Simulation summary

An ordered monolayer of the thiol C11H22S (R-SH → RS* + H*, R = undec-10-enyl, H* on a surface anion) on rutile TiO2, clean (110) surface (1-molecule cell, 2.61 molecules/nm²) was studied in r2SCAN+rVV10 on rev-vdW-DF2 geometries (remark: this kind of calculation missed its lab check; sensitive to the slab's thickness; such changes were mostly too negative; protons moved, so the layer isn't quite the equation's product), where its WF shift vs. uncoated substrate (flat-band vacuum-level step) equals -1.23 eV.
Within r2SCAN+rVV10 on rev-vdW-DF2 geometries, an ordered monolayer of the thiol C2H6S (R-SH → RS* + H*, R = ethyl, H* on a surface anion) on unmodified GaN (10-10) surface (1-molecule cell, 3.04 molecules/nm²) (remark: this kind of calculation missed its lab check; such changes were mostly too negative) is found to have a WF shift vs. uncoated substrate (flat-band vacuum-level step) of -0.27 eV.
Within r2SCAN+rVV10 on rev-vdW-DF2 geometries, an ordered monolayer of the thiol C12H26S (R-SH → RS* + ½ H2, R = dodecyl) on bare θ-TaN(0001), Ta termination (1-molecule cell, 4.48 molecules/nm²) (remark: this kind of calculation missed its lab check; such changes were mostly too negative) is found to have a WF shift vs. uncoated substrate of -2.09 eV.
An ordered monolayer of the alcohol C4H10O (R-OH → RO* + H*, R = butyl, H* on a surface anion) on bare AlN(10-10) (3.24 molecules per nm², 1 per cell) was studied in BEEF-vdW on rev-vdW-DF2 geometries (remark: this kind of calculation missed its lab check; such changes were mostly too negative), where its WF shift vs. uncoated substrate (flat-band vacuum-level step) equals -0.23 eV.